Computed values

SnCdHg2S4 in I-4 was studied in DFT-r2SCAN (remark: doubtful: the cell and its end members may not have kept one structure), where its mixing energy relative to SnHg3S4 and SnCd3S4 in the I-42m structure equals 1.594 meV per atom.